Calculated properties

When tetragonal CdBeSe2 in #122 is calculated with Boltzmann equation in r2SCAN, the share of the lattice thermal conductivity that is tunnelling between modes at 300 K by the Boltzmann equation in r2SCAN is 1.55 %, the ratio of the best direction's lattice thermal conductivity to the worst's at 300 K by the Boltzmann equation in r2SCAN is 1.21, the lattice thermal conductivity in its worst direction at 300 K by the Boltzmann equation in r2SCAN is 6.29 W/(m K), the mean width of the phonons, as a share of their frequency, at 300 K by the Boltzmann equation in r2SCAN is 0.92 % and the mean lattice thermal conductivity at 300 K by the Boltzmann equation in r2SCAN is 7.18 W/(m K).
We ran Boltzmann equation in r2SCAN on rhombohedral ZnInAsS in #160 and found that its share of the lattice thermal conductivity that is tunnelling between modes at 300 K by the Boltzmann equation in r2SCAN is 1.38 %, its ratio of the best direction's lattice thermal conductivity to the worst's at 300 K by the Boltzmann equation in r2SCAN is 1.06, its lattice thermal conductivity in its worst direction at 300 K by the Boltzmann equation in r2SCAN is 7.17 W/(m K), its mean width of the phonons, as a share of their frequency, at 300 K by the Boltzmann equation in r2SCAN is 3.66 % and its mean lattice thermal conductivity at 300 K by the Boltzmann equation in r2SCAN is 7.32 W/(m K).
We ran Boltzmann equation in r2SCAN on monoclinic LiCaAlN2 in #14 and found that its share of the lattice thermal conductivity that is tunnelling between modes at 300 K by the Boltzmann equation in r2SCAN is 5.00 %, its ratio of the best direction's lattice thermal conductivity to the worst's at 300 K by the Boltzmann equation in r2SCAN is 1.21, its lattice thermal conductivity in its worst direction at 300 K by the Boltzmann equation in r2SCAN is 8.93 W/(m K), its mean width of the phonons, as a share of their frequency, at 300 K by the Boltzmann equation in r2SCAN is 1.30 % and its mean lattice thermal conductivity in r2SCAN at 300 K is 9.92 W/(m K).
We ran Boltzmann equation in r2SCAN on tetragonal Cu4TiTe4 in #121 and found that its share of the lattice thermal conductivity that is tunnelling between modes at 300 K by the Boltzmann equation in r2SCAN is 2.15 %, its ratio of the best direction's lattice thermal conductivity to the worst's at 300 K by the Boltzmann equation in r2SCAN is 1.17, its lattice thermal conductivity in its worst direction at 300 K by the Boltzmann equation in r2SCAN is 3.40 W/(m K), its mean width of the phonons, as a share of their frequency, at 300 K by the Boltzmann equation in r2SCAN is 2.12 % and its mean lattice thermal conductivity in r2SCAN at 300 K is 3.79 W/(m K).